Compound & Space group & Case & Functional & Remark & Result \\
\hline
tetragonal (P42/nmc) Hf0.5Zr0.5O2 with Zn on 3.12% of the cation sites and compensating vacancies on 1.56% of the O sites & - & clamped to the polar phase's (001) plane at +2% biaxial strain, in its own lowest orientation, one quasi-random Zr16Hf15ZnO63 cell & DFT-LDA & not checked against measurements; the tetragonal cell is distorted, and is tetragonal only on average & shortest edge of the pseudocubic cell 4.978 Å; middle edge of the pseudocubic cell 5.095 Å; longest edge of the pseudocubic cell 5.294 Å \\
(OH + H)/GaAs(110) (one Ga-OH bond per top Ga, one As-H bond per top As) & - & surface Ga atom (bonded to O and 3 As; 1.4 Å below the surface's top heavy atom; one of 6 alike) & PBEsol ΔSCF on r2SCAN+rVV10 geometries & its lab check passed, but had no case like this; the surface is metastable, as it has a lower form & core-level Ga 2p3/2 binding-energy shift (relative to the substrate's own line) 0.03 eV \\
splitting of surface-bound MoF into adsorbed molybdenum and fluorine atoms on Si-terminated Mo$_5$Si$_3$(110) & - & - & r2SCAN+rVV10//rev-vdW-DF2 & this method puts whole depositions too far uphill & reaction energy (each species adsorbed separately) 0.84 eV \\
gas-phase dissociative ionization e⁻ + Ru(MeCp)H → RuH⁺ + MeCp + 2 e⁻ & - & - & B2GP-PLYP-D3(BJ)//ωB97X-D3(BJ) & not checked against measurements; a ground state's spin is unsure & thermochemical threshold energy at 0 K 12.28 eV \\
a-SiO$_2$ with a surface OH coverage of 4.1 per nm² & - & reaction O-H* + CoCp2 → O-Co(C5H5)* + CpH (CoCp2 = bis(cyclopentadienyl)cobalt), 1.45 nm² periodic slab model & HSE06-D3(BJ)//r2SCAN+rVV10 & not checked against measurements; one patch of a glass that a learned potential made; other bonds change too; the slab has a lower form & reaction energy (from the separated reactants to the adsorbed products) -0.59 eV \\
the gas-phase dissociation Si(nPr)(OMe)3 → Si(nPr)(OMe)2 + OCH3 & - & - & r2SCAN-D4//ωB97X-D3(BJ) & not checked against measurements & bond dissociation energy at 0 K 4.88 eV \\
the reaction Al(N(CH3)2)2(Me-amd)* → Al(N(CH3)2)2* + Me-amd* on Al/Ir-terminated IrAl(110) & - & Me-amd: N,N'-dimethylacetamidinate & harmonic transition-state theory on optB88-vdW//rev-vdW-DF2 & the same calculation in rev-vdW-DF2 missed its lab check on barriers & log10 of the forward rate constant in s⁻¹ (200 °C) 5.4; log10 of the forward rate constant in s⁻¹ (300 °C) 6.8; log10 of the forward rate constant in s⁻¹ (400 °C) 7.8; log10 of the backward rate constant in s⁻¹ (300 °C, per site at unit coverages) 4.5; log10 of the reaction probability per collision from the gas (300 °C) 0.0 \\
AuIn2 & Fm-3m & - & PBEsol + Boltzmann transport with electron-phonon scattering & the same calculation in r2SCAN missed its lab check & phonon-limited resistivity at 295 K 7.58 μΩ cm; electron mean free path at 295 K, as ρλ over the phonon-limited resistivity 14.7 nm \\
amorphous Ga-Zn oxide (Ga:Zn = 5:1) & - & Ga atom (bonded to 4 O; to 5 O without the defect; 3.09 Å from the defect) at interstitial H (charge -1; as a hydroxyl; nearest metals Ga at 2.6 Å, Zn at 2.7 Å, Ga at 3.1 Å, Ga at 3.2 Å and Ga at 3.3 Å) & DFT (r2SCAN) & not checked against measurements; a learned potential made the glass; metals trap two of the electrons, and in HSE06 such forms are almost never as stable as charge +1; includes a lasting rearrangement of the glass; without the cell's charged background, about 0.2 eV higher per unit of positive charge; with the core hole its sign may differ & initial-state Ga 1s binding-energy shift (relative to its element's mean in the defect-free film) 0.05 eV; initial-state Ga 1s binding-energy shift (relative to the same atom without the defect) -0.04 eV \\
amorphous indium gallium zinc oxide with an atomic ratio of In:Ga:Zn = 5:1:6 & - & H atom (neighbours In at 1.80 Å (which has 4 O), In at 2.22 Å (5 O); nearest O at 2.63 and 2.67 Å) at an O vacancy holding one H (charge 0; as H on metal; the missing O was bonded to 3 In and 1 Ga; nearest metals In at 2.2 Å, Ga at 2.5 Å, In at 2.7 Å, In at 2.9 Å and Zn at 3.4 Å) & DFT (r2SCAN) & a learned potential made the glass; it may ionize in a larger cell; this form is never the stable one in HSE06 & net s spin on the atom (in its PAW sphere) 0.003 electrons \\
CuAu-I GaAlAs2 & - & Bi on Al's site, an ordered alloy & hybrid DFT (HSE06) & spin-orbit coupling matters here, and is left out & transition level above valence band (+2/+1) 0.47 eV; transition level below conduction band (+2/+1) 1.38 eV; transition level above valence band (+1/0) 0.98 eV; transition level below conduction band (+1/0) 0.87 eV \\
Ru & No. 194 & Os on Ru's site at the top of the slip by 1/3[1-100] on (0001) & RPBE on r2SCAN geometries & not checked against measurements & segregation energy (on the site nearest the fault plane, negative if bound) 0.066 eV; segregation energy (on the lowest site near the fault, negative if bound) -0.014 eV \\
*CHOH → *COH + *H over Cu(111) & - & - & r2SCAN+rVV10//rev-vdW-DF2 & not checked against measurements & reaction energy (each species adsorbed separately) -0.03 eV \\
gas-phase dissociative ionization e⁻ + Co(CO)(NO)(NCMe) → Co(CO)(NO)⁺ + MeCN + 2 e⁻ & - & NCMe: acetonitrile & PBE0-D3(BJ)//ωB97X-D3(BJ) & not checked against measurements & thermochemical threshold energy at 0 K 8.59 eV \\
first intermediate in the aqueous cleavage of the Si-Si bond of Si(OSiH3)2(SiH3)-SiH3 (a cluster model of silicon under its native oxide) by F⁻ & - & 3 further explicit waters, etchant at 1 mol/L, associative path; at this point: adduct & ωB97M-V/SMD//B3LYP-D4 & - & Si-Si Wiberg bond order (bond to the leaving group) 0.91; intrinsic atomic orbital charge on the central Si 1.10 e; intrinsic atomic orbital charge on the leaving Si 0.31 e; Si-F Wiberg bond order (new bond) 0.36 \\
gaseous Mo(MeCp)(CO)2(NO) & - & - & PBE0-D3(BJ) & - & dipole moment 4.11 D; HOMO energy -6.32 eV; computed HOMO-LUMO gap 4.58 eV; zero-point energy 361.5 kJ/mol; standard entropy at 298 K 477 J/(mol K); harmonic wavenumber of the strongest infrared band 1827 cm-1 \\